When the CHF3/GaAs(110) adsorption system with a bare substrate (coverage 0.74 per nm², intact) is calculated with r2SCAN+rVV10, the shortest nonbonded distance from adsorbate F to surface Ga is 2.65 Å, the largest change in C-F bond length on adsorption is 0.024 Å and the largest change in C-H bond length on adsorption is -0.001 Å.